First-principles data

compound & symmetry & case & method & remark & result \\
\hline
Cr2InCl6 & P-31m & (11-20) surface, 12.4 Å film & DFT-r2SCAN & - & electron affinity χ 5.63 eV \\
ScTiO & P4/nmm, No. 129 & neutral V_O center, 24-atom supercell & DFT-HSE06 & - & electronic density of states near the Fermi level (within about 0.4 eV) 0.546 states/eV per atom \\
Y2ScAu2 & P4/mbm, No. 127 & (100) slab, 11.9 Å thin film & N12 & - & WF 3.01 eV \\
In5Al2SiSb6 & P1, No. 1 & middle impurity pair & PET-OMat-S (machine-learned potential) & doubtful: the cells may differ in a second way, such as a distortion that only some of them made, so their differences needn't come from the stated change & binding energy E_b of the defect pair (negative for attraction) 0.207 eV \\
YHOS & P21/m, No. 11 & (010) slab, 7.7 Å thin film & DFT-HSE06 & - & extent of the slab's atomic coordinates along the surface normal 7.522 Å; shortest interatomic distance d_min 0.958 Å \\
Pd3Au & I4/mmm & (100) surface, 7.9 Å film & DFT-HSE06 & doubtful: it includes the strain energy of another functional's geometry & E_surf 1.39 J/m^2 \\
CoNi2 & P-3m1 & (0001) surface, 6.0 Å film & DFT-r2SCAN & - & WF 4.70 eV \\
NiPtAl2O8 & Pmmm, No. 47 & - & PBEsol+DMFT & - & largest screened d-shell local moment in the paramagnetic phase 0.024 Bohr magnetons; largest instantaneous d-electron local moment 1.206 Bohr magnetons; quasiparticle mass enhancement 1.008 \\